Computed values

Calculations on the P_Se defect (site 2 of 2) in hexagonal NbSe₂ [P6₃/mmc] (1 in 32) with r2SCAN+D3(BJ) (remark: doubtful: the cells may differ in a second way, such as a distortion that only some of them made, so their differences needn't come from the stated change) yield an electronic DOS in a window of about ±0.4 eV centered on the Fermi energy of 0.581 states/eV per atom.
With GGA-PBEsol, we obtain for the Pt_Cu defect (site 1 of 2) in tetragonal NiCu₆Zn [P4/mmm] (1 in 24) an electronic DOS in a window of about ±0.4 eV centered on the Fermi energy of 0.396 states/eV per atom.
With HSE, we obtain for the Nᵢ (q = 0) defect in rhombohedral Ta₂V₃Mo [R3̄m] (24-atom cell) an electronic DOS in a window of about ±0.4 eV centered on the Fermi energy of 0.364 states/eV per atom.
With HISS, we obtain for W2MoN3 [C2] an electronic DOS in a window of about ±0.4 eV centered on the Fermi energy of 0.440 states/eV per atom.
Calculations on the Sn_In defect (site 1 of 3) in orthorhombic Sr₅In₃ [Fmmm] (1 in 12) with r²SCAN yield an electronic DOS in a window of about ±0.4 eV centered on the Fermi energy of 0.922 states/eV per atom.
Calculations on rhombohedral ordered Mg₀.₅Hg₀.₅F [R3̄m] with r2SCAN+SOC yield an electronic DOS in a window of about ±0.4 eV centered on the Fermi energy of 0.068 states/eV per atom.
With HSE, we obtain for the Cd_In defect in cubic DyCu₄In [F4̄3m] (1 in 4) an electronic DOS in a window of about ±0.4 eV centered on the Fermi energy of 0.242 states/eV per atom, a spin polarization around the Fermi energy of -5.82 %, a total magnetic moment per cell of 20.26 μ_B and a highest spin moment of any atom of 5.043 μ_B.
Calculations on As substituting for P in BaPdCu5P2 [P4/mmm] (1 in 8) with r²SCAN yield an electronic DOS in a window of about ±0.4 eV centered on the Fermi energy of 0.328 states/eV per atom.
Calculations on MgV4GaC2 [P-6m2] with GGA-PBEsol yield an electronic DOS in a window of about ±0.4 eV centered on the Fermi energy of 0.604 states/eV per atom.
With r2SCAN+SOC, we obtain for the Mg_In defect in hexagonal InSnSb [P6₃mc] (25% Mg) an electronic DOS in a window of about ±0.4 eV centered on the Fermi energy of 0.343 states/eV per atom.
Calculations on a neutral Ta vacancy (6-fold site) in Zr2Ta4C5Si [Pm] (24-atom cell) with r²SCAN yield an electronic DOS in a window of about ±0.4 eV centered on the Fermi energy of 0.277 states/eV per atom.
With GGA-PBEsol, we obtain for the C_N defect in cubic WN [Pm3̄m] (1 in 12) an electronic DOS in a window of about ±0.4 eV centered on the Fermi energy of 0.294 states/eV per atom.
With BLYP, we obtain for Sc3RhCu2Al3 [P-62m] an electronic DOS in a window of about ±0.4 eV centered on the Fermi energy of 0.736 states/eV per atom.
With r2SCAN+SOC, we obtain for tetragonal MgAu₁₄Cu [P4/mmm] an electronic DOS in a window of about ±0.4 eV centered on the Fermi energy of 0.291 states/eV per atom.
With BEEF-vdW, we obtain for LaYAu2Ge2 [Imm2] an electronic DOS in a window of about ±0.4 eV centered on the Fermi energy of 0.494 states/eV per atom.
Calculations on the V_Ga (q = 0) defect (13-fold site) in rhombohedral LaRh₂NiGa₄ [R3̄m] (32-atom cell) with HSE yield an electronic DOS in a window of about ±0.4 eV centered on the Fermi energy of 0.327 states/eV per atom.
With HSE, we obtain for a neutral Si-on-Ga antisite (4-fold site) in La2Au4Ga3Si [P-4m2] (30-atom cell) an electronic DOS in a window of about ±0.4 eV centered on the Fermi energy of 0.396 states/eV per atom.
With r2SCAN+rVV10+SOC, we obtain for triclinic SrPt₂In₂ [P1̄] an electronic DOS in a window of about ±0.4 eV centered on the Fermi energy of 0.461 states/eV per atom.
Calculations on a neutral Au vacancy (site 4 of 4) in Au4In3Sb3 [P3m1] (30-atom cell) with r2SCAN-L yield an electronic DOS in a window of about ±0.4 eV centered on the Fermi energy of 0.382 states/eV per atom.
Calculations on the V_Pt (q = 0) defect (next to 4 Al, 4 Mn and 4 Ti) in tetragonal Ti₂MnPt₂PdAl₂ [P4̄m2] (32-atom cell) with r²SCAN yield an electronic DOS in a window of about ±0.4 eV centered on the Fermi energy of 0.484 states/eV per atom.
Calculations on the Te_S defect (next to 1 Ta and 2 V) in orthorhombic Ta₂WVS₈ [Pmm2] (1 in 16) with r2SCAN+D3(BJ) yield an electronic DOS in a window of about ±0.4 eV centered on the Fermi energy of 0.290 states/eV per atom, a spin polarization around the Fermi energy of -6.81 %, a total magnetic moment per cell of 3.894 μ_B and a highest spin moment of any atom of 1.296 μ_B.
With GGA-PBEsol, we obtain for rhombohedral Ba₈Pd₃P [R3̄m] an electronic DOS in a window of about ±0.4 eV centered on the Fermi energy of 0.795 states/eV per atom.
Calculations on the V_Ni (q = 0) defect in tetragonal ordered LaNiGe₀.₅Si₀.₅ [P4mm] (24-atom cell) with LDA yield an electronic DOS in a window of about ±0.4 eV centered on the Fermi energy of 0.877 states/eV per atom.
Calculations on the Gaᵢ (q = 0) defect in tetragonal Ba₂In₃Ga₄Sn [P4̄m2] (30-atom cell) with SG4 yield an electronic DOS in a window of about ±0.4 eV centered on the Fermi energy of 0.350 states/eV per atom.
With HISS, we obtain for tetragonal ordered ZrIn₀.₅Al₀.₅ [I4̄m2] an electronic DOS in a window of about ±0.4 eV centered on the Fermi energy of 0.344 states/eV per atom.
With r²SCAN, we obtain for triclinic CaNb₃O₈ [P1] an electronic DOS in a window of about ±0.4 eV centered on the Fermi energy of 0.253 states/eV per atom.
With r²SCAN, we obtain for the Hf_Zr defect in hexagonal Zr₃Ti₃Sn₂Si [P6̄2m] (1 in 9) an electronic DOS in a window of about ±0.4 eV centered on the Fermi energy of 0.566 states/eV per atom.
With HSE, we obtain for the Ga_In defect in monoclinic ScNi₉In₂ [C2/m] (1 in 6) (remark: doubtful: the cell isn't fully relaxed) an electronic DOS in a window of about ±0.4 eV centered on the Fermi energy of 0.335 states/eV per atom, a spin polarization around the Fermi energy of -12.63 %, a total magnetic moment per cell of 18.72 μ_B and a highest spin moment of any atom of 0.890 μ_B.
Calculations on a neutral Al vacancy (12-fold site) in YAg4Al8 [C2/m] (26-atom cell) with vdW-DF3-opt1 yield an electronic DOS in a window of about ±0.4 eV centered on the Fermi energy of 0.290 states/eV per atom.
With GGA-PBEsol, we obtain for Br substituting for S in Mn2GeS4 [I41/amd] (1 in 16) an electronic DOS in a window of about ±0.4 eV centered on the Fermi energy of 0.608 states/eV per atom, a spin polarization around the Fermi energy of -9.28 %, a total magnetic moment per cell of 28.29 μ_B and a highest spin moment of any atom of 3.511 μ_B.
Calculations on the Au_Ni defect in tetragonal HfPt₂Ni [P4/mmm] (25% Au) with GGA-PBEsol yield an electronic DOS in a window of about ±0.4 eV centered on the Fermi energy of 0.507 states/eV per atom.
Calculations on triclinic V₉Te₈ [P1] with GGA-PBEsol yield an electronic DOS in a window of about ±0.4 eV centered on the Fermi energy of 0.729 states/eV per atom.